DFT results

Compound, System, Functional, "d_Cl-Zr (new bond, final state) [Å]"
bare monoclinic ZrO2(-111), "reaction HfCl3* → HfCl2* + Cl* (further dissociation; following HfCl4 → HfCl3* + Cl*; the grafted Hf is bonded to two O of the surface), 1.33 nm² cell", r2SCAN+rVV10, 2.82